DFT results

crystal	case	method	remark	number of contacts per unit area between film O and electrode Ti atoms [per nm²]	d_min(O_film–Ti_electrode) [angstrom]	average O–Ti contact length (O in the film, Ti in the electrode) [angstrom]	number of contacts per unit area between film Zr and electrode Ti atoms [per nm²]	d_min(Zr_film–Ti_electrode) [angstrom]	average Zr–Ti contact length (Zr in the film, Ti in the electrode) [angstrom]
Mo/o-Hf0.5Zr0.5O2/Mo stack in short circuit ((001)-oriented Pca2_1 film, (110)-oriented metal)	8 cation planes thick, ordered alloy, bcc Mo strained to fit the film, abrupt single-domain model, polarization counted from cubic fluorite, with Ti in place of the metal of the electrode's first plane at its top interface, polarized away from the top interface, at the interface that the polarization points away from	r2SCAN+rVV10	not checked against measurements	22.7	2.00	2.13	13.9	2.97	3.49
a shorted capacitor of polar (Pca21) Hf0.5Zr0.5O2 (001) between Ti-ended TiN(111) electrodes	8 cation planes thick, ordered alloy, rock-salt TiN strained to fit the film, abrupt single-domain model, polarization counted from cubic fluorite, with Sc in place of all the outermost cations and 1/2 O removed for each outermost cation at its top interface, polarized toward the top interface, at the interface that the polarization points away from	r2SCAN+rVV10	not checked against measurements; the film became distorted at an interface	22.7	2.08	2.16	13.9	2.90	3.46